Computed values

Calculations on Li3Er2YSe6 in C2/m with r²SCAN yield a mean atoms-in-molecules (AIM) charge on Li of 0.91 e, a mean atoms-in-molecules (AIM) charge on Er of 1.90 e, a mean atoms-in-molecules (AIM) charge on Y of 1.96 e and a mean atoms-in-molecules (AIM) charge on Se of -1.41 e.